PBEsol gives HgGePAs in Cc a calculated band gap of 0.00 eV. HSE06 predicts that Br(Fe) (4-fold site) in triiron tetraoxide (Fe₃O₄) in Fd-3m (1 of 12 replaced) (remark: doubtful: it includes the strain energy of another functional's geometry) has a substitutional energy of 4.03 eV. r2SCAN predicts that Zn₂GeSi₂O₈ in C2/m has a formation energy per atom of -2.23 eV atom⁻¹. optB88-vdW predicts that O(As) in IrAsTe in P2₁3 (1 of 8 replaced) (remark: doubtful: it includes the strain energy of another functional's geometry) has a substitutional energy of 1.13 eV. HSE06 predicts that Cd2Si2As3P in C2 (remark: doubtful: it includes the strain energy of another functional's geometry) has a formation energy per atom of -0.22 eV atom⁻¹. HSE06 predicts that the (110) surface of Nb4Mo in I4/m (15.4 Å film) has a calculated band gap of 0.00 eV. PBEsol predicts that Zn(Ga) in GaCoFe₄ in P4/mmm (1 of 4 replaced) has a mean density of states in a window of roughly ±0.4 eV centred on E_F of 0.947 states/eV per atom, a DOS spin polarization near E_F of -25.84 % and a largest single-site spin moment (m_max) of 2.583 μB. HSE06+D3(BJ) predicts that Zn(Al) (site 2 of 4) in Al₂PN in Cm (dopant: Zn, 5.56%) has a calculated widest gap in the density of states around E_F of 2.254 eV, a calculated HOMO-LUMO gap of 0.000 eV, a cell spin magnetic moment of 0.997 μB and a largest single-site spin moment (m_max) of 0.146 μB. HISS predicts that Oᵢ× in LiSb₃O₈ in P2₁/c (cell size N_atoms = 48) has a calculated widest gap in the density of states around E_F of 3.742 eV and a calculated HOMO-LUMO gap of 3.742 eV. HSE06 predicts that the (100) facet of VNa₂KO₄ in I-42m (8.6 Å thin film) has a calculated minimum direct band gap of 4.849 eV. r2SCAN predicts that the (100) facet of Ag₇Au₄Sb in C2/m (13.0 Å thin film) has an E_surf of 0.98 J/m². r2SCAN predicts that V(Ir)× in CuIr₂Sc₄Mg in R-3m (cell size N_atoms = 32) has a mean density of states in a window of roughly ±0.4 eV centred on E_F of 0.644 states/eV per atom. vdW-DF predicts that F substituting for N (next to 4 Hf and 2 W) in HfW3N2 in P4mm (1 in 8) has a mean density of states in a window of roughly ±0.4 eV centred on E_F of 0.400 states/eV per atom. HSEsol predicts that the (110) surface of beta-PbO2 in P42/mnm (7.1 Å film) has a calculated band gap of 1.32 eV. As measured, bulk PbO2 (β, P42/mnm) has an optical gap of 1.7 eV. r2SCAN predicts that RhScLaSi₂ in I-4m2 has a mean density of states in a window of roughly ±0.4 eV centred on E_F of 0.416 states/eV per atom. LDA predicts that the (100) facet of Rh₄Cr₃ in I4/mmm (3.9 Å thin film) has a mean density of states in a window of roughly ±0.2 eV centred on E_F of 1.574 states/eV per atom.